Calculated properties

1. TiPd₂ (space group No. 139), (001) surface, 12.9-Å-thick slab: HISS theoretical bandgap 0.00 eV
2. Ti₂V₂CrC₅ (space group No. 160), Vac(C)× (next to 3 Cr and 3 Ti), simulation box of 40 atoms: r2SCAN D(E) averaged from about 0.4 eV below to about 0.4 eV above EF 0.442 states/eV per atom, spin polarization near the Fermi level 16.34 %, total spin magnetic moment of the cell 7.574 μ_B, largest on-site spin moment 1.886 μ_B
3. cubic calcium metasilicate perovskite (space group No. 221): GW (G0W0 from HSE06) theoretical largest gap near EF 7.021 eV, theoretical energy gap between occupied and unoccupied states 7.021 eV
4. Ru₂Ni₃Al₂Si₃ (space group No. 38): r2SCAN average bond length from Si to its 14 closest atoms 2.646 Å
5. Cd₆Zn₂S₂AsSe₅ (space group No. 6), short dopant–dopant distance: WC (remark: doubtful: it includes the strain energy of another functional's geometry) defect–defect interaction energy (negative if attractive) -0.285 eV
6. Ba₂Se₃S (space group No. 1): PBEsol V/N 31.1 Å³ per atom
7. rock-salt indium monoselenide: optB88-vdW V/N 25.9 Å³ per atom
8. Cu₆Zn₅Ge (space group No. 10), Ni(Cu) (next to 4 Cu, 2 Ge and 6 Zn), substituted fraction x = 1/12: r2SCAN substitution energy -0.42 eV
9. AgCN₄H₄ (space group No. 2), V(H)× (site 3 of 4), 40-atom simulation cell, with respect to the elemental phases: rVV10 ΔEf 1.90 eV
10. ScSbSe (space group No. 129): PBEsol incompressibility 61 GPa
11. Pt2SSe3, neutral S-on-Se antisite (site 6 of 6) in a sheet, 36-atom cell: HISS theoretical largest gap near EF 2.378 eV, theoretical energy gap between occupied and unoccupied states 2.378 eV
12. double perovskite Sr2AlTaO6 (space group Fm-3m), Sc substituting for Ta, 1 in 4: r2SCAN substitution energy 4.15 eV
13. zinc aluminum selenide (space group No. 121), Mg(Al), substituted fraction x = 1/10: r2SCAN unit cell dimension a 5.458 Å, c-axis length 11.38 Å, average of the 4 shortest interatomic distances from the doping site 2.557 Å, per-atom volume change ΔV/V0 0.976 %
14. VSb₃Se₈ (space group No. 166): r2SCAN+D3(BJ) D(E) averaged from about 0.4 eV below to about 0.4 eV above EF 0.304 states/eV per atom, spin polarization near the Fermi level 10.77 %, largest on-site spin moment 1.835 μ_B
15. HfPdCuGa (space group No. 216): PET-OMAD-S (machine-learned potential) lowest optical phonon frequency at Γ (imaginary shown as negative) 109.2 cm⁻¹
16. Mg₃CdB₈ (space group No. 191): SevenNet-0 (machine-learned potential) incompressibility 154 GPa
17. Al3Ga5P2Sb6 (space group Pm): r2SCAN density 4.727 g/cc, average nearest-neighbor distance 2.544 Å, unit cell dimension a 7.323 Å, lattice constant b 4.233 Å, c-axis length 14.06 Å, angle β between the conventional lattice vectors a and c 100.0 degrees
18. CsZnAs (space group No. 12), P(As), substituted fraction x = 1/12: AM05 (remark: doubtful: it includes the strain energy of another functional's geometry) substitution energy 0.10 eV
19. NaAlP₂Se₆ (space group No. 5): r2SCAN+D3(BJ) electron band mass 0.34 m_e
20. iron(II) niobate (space group No. 12), (001) surface, 17.9-Å-thick slab: r2SCAN+rVV10 ionisation energy 3.66 eV
21. LiGdO₂ (space group No. 62), (001) surface, 7.9-Å-thick slab: r2SCAN ionisation energy 4.50 eV
22. SrCuGe (space group No. 109), (110) surface, 6.1-Å-thick slab: vdW-DF3-opt1 D(E) averaged from about 0.2 eV below to about 0.2 eV above EF 0.785 states/eV per atom
23. Nb₂Ni (space group No. 12): PBEsol+DMFT long-time d-shell moment in the paramagnet (maximum over sites) 0.103 μ_B, maximum short-time (τ = 0) d-shell moment 1.740 μ_B, quasiparticle mass renormalisation 1.203
24. Ga₄AlN₂P₃ (space group No. 160), (112̄0) surface, 7.2-Å-thick slab: r2SCAN ionisation energy 5.64 eV